Calculated properties

Task: estimate the DFT-LDA result for PtSiTi (P63mc).
Answer: formation energy from the elements -0.97 eV atom⁻¹

Q: What does DFT (r2SCAN) give for Br2F2K2Ni (C2/m)?
A: The formation energy from the elements is -2.11 eV atom⁻¹.

Task: estimate the r²SCAN+D3(BJ)-ATM result for InNbO4 (indium niobate) (F-43m).
Answer: formation energy from the elements -2.22 eV atom⁻¹

Q: What does DFT (PBEsol) give for N2Nb3P2Ta (Cm)?
A: The formation energy from the elements is -0.94 eV atom⁻¹.

Q: What does hybrid DFT (HSE06) give for CTaZr (P3m1)?
A: The formation energy from the elements is -0.68 eV atom⁻¹.

Q: What does hybrid DFT (HSE06) give for Cd4HgSTe4 (R3m) (remark: doubtful: it includes the strain energy of another functional's geometry)?
A: The formation energy from the elements is -0.54 eV atom⁻¹.

Task: estimate the WC result for Al2Ga2Y (I4/mmm).
Answer: formation energy from the elements -0.27 eV atom⁻¹

Q: What does hybrid DFT (HSE06) give for Sn4AsSbBr2 (P2/m)?
A: The formation energy from the elements is -0.24 eV atom⁻¹.

Q: What does DFT (PBEsol) give for AsBa2CaNa3P2 (Amm2)?
A: The formation energy from the elements is -0.82 eV atom⁻¹.

Task: estimate the DFT (r2SCAN) result for Cu6InMg2Sc3 (Immm).
Answer: formation energy from the elements -0.26 eV atom⁻¹

Q: What does rVV10 give for GeMgSe2 (P63mc)?
A: The formation energy from the elements is -0.66 eV atom⁻¹.

Q: What does DFT (r2SCAN) give for Ca2GaIn3Te8 (Pm)?
A: The formation energy from the elements is -0.83 eV atom⁻¹.

Task: estimate the LAK result for Ag2CuIn (F-43m) (remark: doubtful: it includes the strain energy of another functional's geometry).
Answer: formation energy from the elements 0.10 eV atom⁻¹

Q: What does MACE-MPA-0 (machine-learned potential) give for Br2CdClRb (P21/m)?
A: The formation energy from the elements is -1.44 eV atom⁻¹.

Task: estimate the BLYP result for HfO6Sb2Sr (R3) (remark: doubtful: it includes the strain energy of another functional's geometry).
Answer: formation energy from the elements -2.30 eV atom⁻¹

Task: estimate the r²SCAN+D4 result for Ga4S7Sr (C2/c) (remark: doubtful: it includes the strain energy of another functional's geometry).
Answer: formation energy from the elements -1.16 eV atom⁻¹

Task: estimate the PET-OMat-S+D3(BJ) (machine-learned potential) result for Rb2PdH6 (Fm-3m).
Answer: formation energy from the elements -0.26 eV atom⁻¹

Q: What does PET-OMat-S (machine-learned potential) give for MgNi2Ti (Fm-3m)?
A: The formation energy from the elements is -0.30 eV atom⁻¹.

Q: What does DFT (PBEsol) give for CsH8Pd2Rb3 (P-4)?
A: The formation energy from the elements is -0.31 eV atom⁻¹.

Task: estimate the LAK result for HfN2Zn (I-42d) (remark: doubtful: it includes the strain energy of another functional's geometry).
Answer: formation energy from the elements -1.16 eV atom⁻¹

Q: What does rVV10 give for HfSe2Te2W (P-6m2)?
A: The formation energy from the elements is -0.40 eV atom⁻¹.

Task: estimate the r²SCAN+SOC result for Pb4MgTeSe4 (I4/m) (remark: doubtful: it includes the strain energy of another functional's geometry).
Answer: formation energy from the elements -0.67 eV atom⁻¹

Q: What does BEEF-vdW give for Pb7Si3 (R3m)?
A: The formation energy from the elements is 0.42 eV atom⁻¹.

Q: What does r²SCAN+SOC give for As3GaIn3N (P3m1)?
A: The formation energy from the elements is -0.16 eV atom⁻¹.